Mg and Hf co-doped wurtzite GaN (16.7% and 16.7% of cation sites, respectively), (0001) film, εxx = εyy = 0%, single SQS cell (Ga₃₂Mg₈Hf₈N₄₈), single ferroelectric domain
functional: r2SCAN+rVV10
remark: not checked against measurements
elastic constant C11: 288 GPa
elastic constant C12: 133 GPa
elastic constant C13: 113 GPa
elastic constant C33: 253 GPa
elastic constant C44: 79 GPa

beta-gallia (C2/m), substitutional Mo on the Ga site (MoGa), tetrahedral Ga site, charge +1, 2 unpaired electrons, no free-carrier scattering, 1e20 defects/cm³, axes b < c < a
functional: HSE06 (partly with r2SCAN force constants) + T-matrix and Boltzmann transport
remark: the same calculation in r2SCAN missed its lab check on dopants that give free carriers; the defect's scattering is probably a little low; leaves out scattering by the defect's spin or reorientation
lattice thermal conductivity at 300 K (along a): 8.84 W/(m K)
lattice thermal conductivity at 300 K (along b): 14.1 W/(m K)
lattice thermal conductivity at 300 K (perpendicular to a and b): 12.4 W/(m K)

cleavage of the Zn–S bond by HCl in water for the Zn(OH)(H₂O)₂-SH cluster model of ZnS, 3 additional explicit water molecules, 1 M preassociated etchant, incoming ligand binds to the metal first
functional: LC-ωPBE-D3(BJ)/SMD//B3LYP-D4
remark: this method missed its lab check; includes the metal's uptake of water; the metal may hold too few waters
Gibbs energy of the reactant complex relative to the separated reactants (25 °C): -62.3 kJ/mol
Gibbs energy of the first transition state relative to the separated reactants (Zn-Cl forms, 25 °C): -40.2 kJ/mol
Gibbs energy of the intermediate relative to the separated reactants (with the bond whole and a new group other than water on the metal, 25 °C): -78.1 kJ/mol
Gibbs energy of the second transition state relative to the separated reactants (Zn-S breaks, 25 °C): -9.9 kJ/mol
Gibbs energy of the product complex relative to the separated reactants (25 °C): -31.3 kJ/mol

the reaction Hf(NH3)F3* → Hf(NH2)(HF)F2* on Hf/N-terminated HfN(100)
functional: optB88-vdW//rev-vdW-DF2
remark: this method puts whole depositions too far uphill
reaction energy (each species adsorbed separately): 1.58 eV

polar orthorhombic (Pca21) HfO2 with Y on 3.12% of the cation sites and V on 3.12% of the cation sites, stress-free, one quasi-random Hf30YVO64 cell
functional: HSE06
remark: not checked against measurements
Hill bulk modulus: 190 GPa
Hill shear modulus: 103 GPa

InMe3 adsorbed on Ge(111), with one Cl on each top Ge atom, coverage 0.80 per nm², intact
functional: r2SCAN+rVV10
deformation energy of the surface: 0.00 eV
deformation energy of the adsorbate: 0.01 eV
interaction energy of the deformed adsorbate and surface: -0.46 eV
nonlocal dispersion term of the adsorption energy: -0.27 eV

CH₃CHO* → CH₃CO* + H* on the Al-terminated NiAl(100) surface
functional: r2SCAN+rVV10//rev-vdW-DF2
remark: the same calculation in rev-vdW-DF2 missed its lab check
activation barrier from the adsorbed reactant: 0.62 eV
energy of the transition state relative to the gas-phase reactant: -2.06 eV

HfZrO₄ (HZO) (Pc), La-W pair (LaHf–WHf), polar orthorhombic phase, Hf and Zr in alternate (001) planes, charge -1, spin 1, about C1 symmetry, nucleus: Hf with 7 O at 2.04 to 2.24 Å, 3.48 Å from the atom with the most spin
functional: HSE06
remark: hardly checked against measurements for such a metal; the isotropic part lacks core polarization
principal ¹⁷⁷Hf hyperfine value (smallest in size): 6.89 MHz
principal ¹⁷⁷Hf hyperfine value (middle in size): 7.19 MHz
principal ¹⁷⁷Hf hyperfine value (largest in size): 8.12 MHz

rhombohedral Sb2Te3 (R-3m), Ni on Sb's site
functional: r2SCAN+rVV10 with HSE06 band edges
remark: a charge may not be stable; a further charge may be stable; this method missed its lab check
lowest stable charge: -3 e

H loss from cyclo[C(CH₃)(NCH₃)N(CH₃)SiH]* to the surface, giving cyclo[C(CH₃)(NCH₃)N(CH₃)Si]* + H*, on Ni(111)
functional: harmonic transition-state theory on RPBE//rev-vdW-DF2
remark: a bond is so stretched that an adsorbate may be little more than its pieces; no saddle was found on the path
log10 of the backward rate constant in s⁻¹ (300 °C, per site at unit coverages): 8.7

hexagonal boron nitride, Be-vacancy pair (BeB–VN), at the measured lattice, charge -1, spin 1/2, about C2v symmetry, nucleus: N with 3 B at 1.44 to 1.45 Å, 4.09 Å from the atom with the most spin, mean of 2 alike
functional: DD-PBE0 on HSE06 geometries
isotropic ¹⁴N hyperfine coupling a: 1.51 MHz
axial ¹⁴N hyperfine coupling b (A∥ = a + 2b): 0.40 MHz
quadrupole coupling eQVzz/h of ¹⁴N: -0.15 MHz
net spin on the atom (in its Voronoi cell): 0.008 electrons

5-atom aluminum cluster adsorbed on the α-cristobalite SiO₂(101) surface bearing 2.4 trimethylsiloxy and 2.4 OH groups per nm², without surface reaction
functional: rev-vdW-DF2
remark: the same calculation in r2SCAN+rVV10 missed its lab check; may include a change of the surface itself; an atom lies within the surface; rests on an intact structure that is metastable against reacting with the surface; the flat form isn't level
energy of the heaped or upright form less the flat-lying form: -0.35 eV

wurtzite aluminum nitride, Be-Ti pair (BeAl–TiAl), charge -1, spin 1/2, about Cs symmetry, nucleus: Al with 4 N at 1.85 to 1.90 Å, 3.22 Å from the atom with the most spin, mean of 2 alike
functional: r2SCAN on HSE06 geometries
net spin on the atom (in its Voronoi cell): 0.005 electrons

amorphous In-Ga-Zn oxide (In:Ga:Zn = 1:3:6), O atom (bonded to 2 Ga and 2 Zn; 3.16 Å from the defect) at an O vacancy holding one H (charge +1; as H on metal; the missing O was bonded to 1 In, 1 Ga and 2 Zn; nearest metals Zn at 1.9 Å, Zn at 2.0 Å, Ga at 2.4 Å, In at 2.4 Å and Zn at 2.9 Å)
functional: LAK on r2SCAN geometries
remark: such values missed their lab check; a learned potential made the glass
quadrupole coupling C_Q of ¹⁷O: 3.63 MHz

the reaction Rh(cod)(Cp)* + O* → Rh(cod)* + cyclo[CH(O)CHCHCHCH]* on Rh(211), cod: 1,5-cyclooctadiene
functional: rev-vdW-DF2
remark: this method missed its lab check; an adsorbate's ring lies on the surface, and has nearly left its metal; only an estimate, as no saddle converged
activation barrier from the separately adsorbed reactants: 1.21 eV

reaction Ir(cod)Cp(g) + 67/4 O2(g) → Ir(s) + 12 CO2(g) + CO(g) + 17/2 H2O(g), cod: 1,5-cyclooctadiene
functional: rev-vdW-DF2
remark: this method missed its lab check, putting depositions too far uphill
electronic reaction energy: -69.03 eV
reaction free energy with each gas at 1 bar (200 °C): -71.25 eV
reaction free energy with each gas at 1 bar (300 °C): -71.78 eV
reaction free energy with each gas at 1 bar (400 °C): -72.32 eV

HfO₂:(Sr,Mo) in the polar Pca2₁ phase, on 6.25% and 6.25% of cation sites respectively, fully relaxed Hf₂₈Sr₂Mo₂O₆₄ supercell, one special quasi-random structure
functional: r2SCAN+rVV10
mean Born effective charge of Sr: 2.64 e
mean Born effective charge of Hf: 5.26 e
mean Born effective charge of Mo: 6.30 e
mean Born effective charge of O: -2.58 e

(111)-oriented polar orthorhombic ZrO₂ (space group Pca2_1) between short-circuited (0001)-oriented ruthenium electrodes, 6 cation planes thick, hcp Ru strained to fit the film, abrupt single-domain model, polarization counted from cubic fluorite, with 1/2 O removed for each outermost cation at its top interface, polarized away from the top interface
functional: RPBE on r2SCAN+rVV10 geometries
remark: the same calculation in HSE06 missed its lab check
electron barrier (interface that the polarization points away from): 1.25 eV
electron barrier (interface that the polarization points toward): 1.62 eV
hole barrier (interface that the polarization points away from): 2.64 eV
hole barrier (interface that the polarization points toward): 2.27 eV

wurtzite gallium(III) nitride, Mn-Zn pair (MnGa–ZnGa), charge +1, spin 1, about Cs symmetry, nucleus: Mn with 4 N at 1.75 to 1.83 Å, part of the defect and with the most spin
functional: DD-PBE0 on HSE06 geometries
net spin on the atom (in its Voronoi cell): 2.072 electrons

Al(C₂H₅)₂* → Al(C₂H₅)* + C₂H₅* on Al-terminated Ni₂Al₃(10-11)
functional: r2SCAN+rVV10//rev-vdW-DF2
remark: this method puts whole depositions too far uphill
reaction energy (each species adsorbed separately): -0.60 eV

gas-phase reaction Ru(cyclo[CHCHCHCHN])(EtCp) + Si(NH2)4 → Ru(cyclo[CHCHCHCHN])(NH2) + Si(NH2)3(cyclo[C(CH2CH3)CHCHCHCH]), second reactant: a molecular model of an amino group; surface modeled: silicon nitride
functional: PW6B95-D3(BJ)//ωB97X-D3(BJ)
remark: not checked against measurements
reaction enthalpy at 298 K: 362.6 kJ/mol

I-adsorbed Si(111) (θ = 3.9 I/nm², clean starting surface: 2×2 with adatoms and rest atoms), simulation cell with a 1.53 nm² cross-section parallel to the surface
functional: r2SCAN+rVV10
remark: a rebuilt layer, which a real surface needn't reach
mean Bader charge before the modification (surface Si bonded to 1 I of the added atoms): 0.08 e
mean Bader charge after the modification (surface Si bonded to 1 I of the added atoms): 0.48 e
mean length of the intact back bonds to Si before the modification (surface Si bonded to 1 I of the added atoms): 2.413 Å
mean length of the intact back bonds to Si after the modification (surface Si bonded to 1 I of the added atoms): 2.415 Å

aqueous cleavage of the Si-O bond of SiF-O at a corner of the cube Si8O12, whose other corners bear H (a cluster model of SiO2) by HF2⁻, extra explicit waters: 3, etchant: 1 M, mechanism: associative
functional: ωB97M-V/C-PCM//B3LYP-D4
remark: this method missed its lab check; the change with temperature is unreliable
log10 of the Eyring rate per bond in s⁻¹ (80 °C, 1 mol/L of etchant): 3.8

a-In–Ga–Zn–O with cation ratio In:Ga:Zn = 3:1:1, Zn atom (bonded to 4 O at 1.84 to 2.17 Å), pristine structure from quench run 5
functional: r²SCAN
remark: such values missed their lab check; a learned potential made the glass
quadrupole coupling C_Q of ⁶⁷Zn: -32.1 MHz
field-gradient asymmetry η: 0.32